Computed values

Task: estimate the rev-vdW-DF2 result for Si-terminated CoSi2(111) with subsurface interstitial F (the most weakly bound atom of an adsorbed layer of 10.1 F atoms/nm² (5 per cell), with the others left on the surface, most stable site 2.58 to 5.16 Å deep).
Answer: lowest of the three vibrational frequencies of F (host atoms fixed) 201 1/cm, wavenumber ν̃ of the second highest of three localised fluorine vibrations in a static lattice 355 1/cm and highest of three vibrational eigenfrequencies with only the F atom free to move 431 1/cm

Task: estimate the rev-vdW-DF2 result for the transition state for diffusion of F into the Al(111) surface (2.0 F atoms/nm², between its most stable site up to 2.15 Å deep and that 2.15 to 4.3 Å deep).
Answer: F vib. freq. (fixed host, lower of 2 modes ⊥ to path) 144 1/cm and F local vibrational mode (LVM) frequency, higher of two normal to the migration path, host frozen 409 1/cm

Q: What does r²SCAN give for one additional F atom incorporated in an amorphous WSi2 matrix (in one cell, at the highest saddle of the easiest endless path, with nearby atoms Si 1.69, Si 2.31, Si 2.60 Å away) (remark: a learned potential made the glass; no mode is imaginary here, as the unstable one also moves the host)?
A: The lowest of the three F vibrational frequencies with host atoms fixed is 114 1/cm, the frozen-host F vibrational frequency ν2 (second of three in ascending order) is 194 1/cm and the vibration frequency of the stiffest of the three fluorine modes in a static host is 464 1/cm.